DFT results

amorphous SiO2 with 4.1 OH per nm², reaction O-H* + SiH2(NEt2)2 → O-SiH(NEt2)2* + H2 (SiH2(NEt2)2 = bis(diethylamino)silane), 1.45 nm² cell
functional: ωB97M-V//r²SCAN+rVV10
remark: r2SCAN+rVV10 missed its lab check on barriers; one patch of a glass that a learned potential made; the adsorbed and transition states count from slightly different forms of the surface; the slab has a lower form
activation energy from the adsorbed state: 1.50 eV

otherwise H-terminated Si(110), reaction P(SiH3)3(g) → P(SiH3)2* + SiH3* (dissociative adsorption) at two bonded surface atoms (bare Si and bare Si), 1.25 nm² cell
functional: r²SCAN+rVV10
remark: this method missed its lab check on barriers
activation barrier relative to the adsorbed state: 0.10 eV
transition-state energy relative to the separated reactants: -1.07 eV
ΔE‡_rev: 1.12 eV